First-principles data

La2Y2CBi2 [I4/mmm, No. 139] was studied in r²SCAN+rVV10, where its elastic stiffness constant C11 equals 129 GPa, its elastic stiffness constant C12 equals 31.7 GPa, its elastic stiffness constant C13 equals 38.4 GPa, its elastic stiffness constant C33 equals 119 GPa, its elastic stiffness constant C44 equals 14.2 GPa and its elastic stiffness constant C66 equals 60.1 GPa.
Ag2Zr3 [I4/mmm, No. 139] was studied in r2SCAN, where its elastic stiffness constant C11 equals 147 GPa, its elastic stiffness constant C12 equals 83.7 GPa, its elastic stiffness constant C13 equals 91.3 GPa, its elastic stiffness constant C33 equals 128 GPa, its elastic stiffness constant C44 equals 70.9 GPa and its elastic stiffness constant C66 equals 54.9 GPa.
Ba3Pd4Si4 [Immm] was studied in r2SCAN, where its elastic stiffness constant C44 equals 26.8 GPa, its elastic stiffness constant C55 equals 27.7 GPa and its elastic stiffness constant C66 equals 28.2 GPa.
Within r2SCAN, YbKO2 [P63/mmc, No. 194] is found to have an elastic stiffness constant C11 of 210 GPa, an elastic stiffness constant C12 of 57.0 GPa, an elastic stiffness constant C13 of 35.7 GPa, an elastic stiffness constant C33 of 161 GPa and an elastic stiffness constant C44 of 34.2 GPa.